Simulation summary

O-vacancy defect with NH added, near the a-La2O3/a-SiO2 heterointerface, 1.8 Å deep in a-La2O3, measured from interface 1
functional: r2SCAN
remark: one site in one model; a metastable level in HSE06; the passivant doesn't stay bonded at the defect; includes a wider rearrangement of the stack; an unsure charge correction; the same calculation in HSE06 missed its lab check
E(+6/+5) − EV, with EV of amorphous La2O3: 1.34 eV
E(+4/+3) − EV, with EV of amorphous La2O3: 1.56 eV
E(+3/+2) − EV, with EV of amorphous La2O3: 1.52 eV
E(+2/+1) − EV, with EV of amorphous La2O3: 2.42 eV